crystal	space group	system	theory	remark	result
substitutional Cl at the N site in a freestanding β-ZrNCl monolayer	-	-	r²SCAN+rVV10	-	favoured charge state q for E_F in the middle of the gap 2 e
Nb(CH3O)5 + AlH3 → NbH(CH3O)4 + AlH2(CH3O) (gas-phase ligand exchange)	-	-	PBE0-D3(BJ)//ωB97X-D3(BJ)	not checked against measurements	heat of reaction ΔH at 298 K -20.0 kJ/mol
amorphous Ga-Zn oxide (Ga:Zn = 5:1)	-	Ga atom (neighbours O at 1.83, 1.89 and 1.90 Å; H at 1.57 Å; nearest metal Ga at 3.00 Å; 1.57 Å from the defect) at an O vacancy holding one H (charge 0; as H on metal; the missing O was bonded to 3 Ga; nearest metals Ga at 1.7 Å, Ga at 2.2 Å, Ga at 2.4 Å, Ga at 3.1 Å and Zn at 3.5 Å)	LAK on r²SCAN geometries	not checked against measurements; a learned potential made the glass; the isotropic part lacks core polarization; this form is never the stable one in HSE06	isotropic average Tr(A)/3 of the ⁶⁹Ga hyperfine tensor -150 MHz; ⁶⁹Ga hyperfine tensor principal component with the smallest absolute value -131 MHz; ⁶⁹Ga hyperfine principal value (intermediate in magnitude) -157 MHz; ⁶⁹Ga HFC tensor principal value of greatest magnitude -163 MHz
the reaction AlH(CH3)2I* → AlH(CH3)2* + I* on Al-terminated Al3Ti(110)	-	-	rev-vdW-DF2	the path may not begin at the reactant's pose	Al–I distance in the transition state, breaking bond 3.20 Å; imaginary frequency of the transition state (magnitude, rigid slab) 25 1/cm; net QTAIM charge on the adsorbate in the transition state -1.65 e; ZPE(TS) − ZPE(reactant state) -0.03 eV
gas-phase electron-impact dissociative ionization SOF4 + e⁻ → F⁺ + SOF3 + 2e⁻	-	-	CCSD(T)//ωB97X-D3(BJ)	not checked against measurements	thermochemical onset at 0 K 21.10 eV
single gas-phase pair of neutral He and Os atoms	-	lowest state identified, spin-unrestricted SCF	scalar-relativistic ωB97M-V	unlike r2SCAN's	N_α − N_β at R = 0.8 Å 2; N_α − N_β at R = 0.9 Å 2; N_α − N_β at R = 1 Å 2; N_α − N_β at R = 1.1 Å 2; N_α − N_β at R = 1.2 Å 2
bare α-Al2O3(1-102)	-	surface Al atom (bonded to 5 O; 0.4 Å below the surface's top heavy atom; one of 10 alike)	r²SCAN+rVV10	-	smallest bond length d(Al–O) 1.77 Å; max. Al-O bond distance 1.99 Å
boron nitride	F-43m	P on the B site, neutral charge state	r²SCAN + T-matrix and Boltzmann transport	this method missed its lab check	defect density threshold for 10% suppression of κ_ph at room temperature 5.1e+18 per cm³; defect density threshold for 50% suppression of κ_ph at room temperature 7.6e+19 per cm³
non-crystalline In–Ga–Zn oxide with [In]:[Ga]:[Zn] = 2:2:1	-	O atom (bonded to 1 In, 1 Ga and 1 Zn; 3.71 Å from the defect) at interstitial H (charge -1; as H on metal; nearest metals Zn at 1.6 Å, In at 2.1 Å, Ga at 2.7 Å, In at 2.8 Å and In at 3.3 Å)	LAK on r²SCAN geometries	such values missed their lab check; a learned potential made the glass; usually not the lowest form at this charge; includes a lasting rearrangement of the glass	¹⁷O quadrupolar coupling constant C_Q 5.82 MHz
single Cu atom inserted into an organosilicate glass network (SiCOH) with a 2:3 ratio of methyl groups to Si atoms	-	charge state -1, E_F at midgap, averaged over the lowest-energy site of each cell	r²SCAN+rVV10 on r²SCAN geometries	not checked against measurements; the glass is a bond-switching model	dissolution energy relative to bulk Cu 4.20 eV; solution energy relative to an isolated Cu atom 0.07 eV
polar Pca2₁ ZrO2 containing Y on 6.25% of cation sites together with compensating O-site vacancies on 1.56% of O sites	-	ε = -3% (biaxial), (001) film, Zr30Y2O63 SQS supercell, uniform P reversal, oxygen moving across the cation planes via a Pbcm structure	HSE06 on r²SCAN+rVV10 geometries	-	calculated E_gap (at the transition state) 4.55 eV
the reaction CH3CNCH* + O* → CH2CNCH* + OH* on Ir(111)	-	-	harmonic transition-state theory on rev-vdW-DF2	this method missed its lab check on barriers	lg(k_f/s⁻¹) at 200 °C, site-normalised, unit coverages 2.0; lg(k_f/s⁻¹) at 300 °C, site-normalised, unit coverages 3.9; lg(k_f/s⁻¹) at 400 °C, site-normalised, unit coverages 5.2; log10 k_b (s⁻¹ per site, unit coverages) at 300 °C 5.8
a free-standing (112) film of 6 cation layers cut from anatase (I41/amd) TiO2	-	with 2 H2O taken up on each face per 29 Å² cell	HSE06 on r²SCAN+rVV10 geometries	not checked against measurements; sensitive to the arrangement of H; the k-mesh can miss a band edge	electron affinity measured from the bulk E_C to the mean of the two surface vacuum levels 3.63 eV
β-silicon nitride	-	Mn on the Si site, charge -2, spin 5/2, about Cs symmetry, nucleus: Si with 4 N at 1.65 to 1.76 Å, 3.13 Å from the atom with the most spin, mean of 2 alike	DD-PBE0 on HSE06 geometries	-	local spin population from Voronoi analysis 0.014 electrons
non-crystalline In–Ga–Zn oxide with [In]:[Ga]:[Zn] = 5:1:3	-	Zn atom (neighbours O at 1.93, 2.01, 2.09 and 2.17 Å; nearest metal Zn at 2.92 Å; 2.03 Å from the defect) at an O vacancy (charge +2; the missing O was bonded to 1 In, 1 Ga and 2 Zn; nearest metals Zn at 2.0 Å, Zn at 2.3 Å, In at 2.6 Å, Ga at 2.9 Å and Ga at 3.2 Å)	LAK ΔSCF on r²SCAN geometries	not checked against measurements; a learned potential made the glass; includes a lasting rearrangement of the glass; without the cell's charged background, about 0.2 eV higher per unit of positive charge	core-electron binding energy shift ΔCEBE of Zn 2p from the Zn mean in the defect-free film 0.53 eV
one Ru atom on free-standing graphene with a single C vacancy, at 6% biaxial tension	-	-	r²SCAN+rVV10	this method missed its lab check	E_ads at the most favorable site, referenced to the isolated atom, positive for binding 9.44 eV; saddle-point energy for permeation relative to the free atom -8.05 eV; relative energy of the deepest site (zero: Ru atom in its bulk) -2.77 eV; energy relative to bulk Ru at the transition state for passing through -1.37 eV; relative energy of the deepest site (zero: adatom on pristine sheet) -7.23 eV; energy change from an adatom on the pristine sheet to the transition state for crossing the sheet -5.83 eV
an O vacancy near the interface of Al2O3 on cation-terminated In0.5Ga0.5As(001)	-	5.8 Å into the amorphous Al2O3 from interface 2, the lower cation-terminated (001) face of In0.5Ga0.5As against Al2O3, at a site bonded to 3 Al	HSE06	one site in one model; one charge is only metastable; a nearby site is lower; a lower state of another sort isn't counted; not converged with the cell's size; a lower structure may be missing; this method missed its lab check; includes rebonding	1D configuration coordinate offset ΔQ, charge states +2/+1 12.7 amu^½ Å
amorphous InGaZnO4 with 6.9 OH/nm²	-	reaction O-Ta(NMe2)4* + H2O → O-Ta(NMe2)3(OH)* + HNMe2 (co-reactant's ligand exchange; following O-H* + Ta(NMe2)5 → O-Ta(NMe2)4* + HNMe2; the grafted Ta is bonded to two O of the surface), lateral cell area of 1.16 nm²	transition-state theory on rev-vdW-DF2//r²SCAN+rVV10	r2SCAN+rVV10 missed its lab check on barriers; a higher saddle may lie on the way; a lower path may exist; one patch of a glass that a learned potential made; the barrier may be largely the molecule's release from another site	log10 of the number of barrier crossings per second per free site from the gas at 1 Torr, 100 °C -6.1; log10 of the number of barrier crossings per second per free site from the gas at 1 Torr, 200 °C -4.5; log10 of the number of barrier crossings per second per free site from the gas at 1 Torr, 300 °C -3.5; log10 of the number of barrier crossings per second per free site from the gas at 1 Torr, 400 °C -2.7; log10 of the rate coefficient in s⁻¹ for crossing the barrier out of the adsorbed state at 100 °C -4.1; log10 of the rate coefficient in s⁻¹ for crossing the barrier out of the adsorbed state at 200 °C -0.5
Au_3/ZrN(100) (clean surface)	-	lowest-energy structure found, unreacted with the surface	PBEsol	the same calculation in r2SCAN+rVV10 missed its lab check; the program warned about an electronic state	energy to remove one atom from the cluster as an isolated adatom 0.06 eV
H2O adsorbed on Si-terminated MnP-type RhSi(011) (axes b < a < c)	-	-	detailed balance with unit sticking on r²SCAN+rVV10//rev-vdW-DF2	the same calculation in rev-vdW-DF2 missed its lab check on binding energies	log10(k_d/s⁻¹) for desorption at 200 °C 7.9; log10(k_d/s⁻¹) for desorption at 300 °C 9.1; log10(k_d/s⁻¹) for desorption at 400 °C 10.0
single gas-phase pair of neutral V and Br atoms	-	lowest state identified, spin-unrestricted SCF	scalar-relativistic r²SCAN	-	total spin squared ⟨S²⟩ at an interatomic distance of 1.2 Å 12.01; total spin squared ⟨S²⟩ at an interatomic distance of 1.3 Å 1.00; total spin squared ⟨S²⟩ at an interatomic distance of 1.4 Å 1.00; total spin squared ⟨S²⟩ at an interatomic distance of 1.5 Å 1.00; total spin squared ⟨S²⟩ at an interatomic distance of 1.6 Å 6.02; total spin squared ⟨S²⟩ at an interatomic distance of 1.8 Å 6.02
SnF4(001)	-	reaction Sn* + 4 F* + 2 PMe3(g) → Sn vacancy + SnF4(PMe3)2(g) at a top Sn atom (originally bonded to 6 F), 1.65 nm² cell	r²SCAN+rVV10	not checked against measurements	overall reaction energy per atom removed 1.80 eV
clean RuAl(110) surface	-	surface Ru atom (bonded to 6 Al and 4 Ru, and to O of the adsorbate; level with the adsorbate-free surface's top heavy atom; one of 2 alike) beside adsorbed atomic O, adsorbate coverage of 1.00 per nm²	r²SCAN ΔSCF on r²SCAN+rVV10 geometries	its lab check passed, but had no case like this	Ru 3d5/2 binding energy shift relative to the substrate peak 0.38 eV; initial-state contribution to the substrate-referenced ruthenium 3d5/2 binding-energy shift 0.53 eV; final-state component of the Ru 3d5/2 CLS (referenced to the substrate line) -0.15 eV
single gas-phase pair of neutral Cl and Hf atoms	-	screened-to-unscreened ratio of the internuclear potential, for the lowest state found	scalar-relativistic r²SCAN	not checked against measurements	screening function φ(0.7 Å) 0.0212; screening function φ(0.8 Å) 0.0149; screening function φ(0.9 Å) 0.0104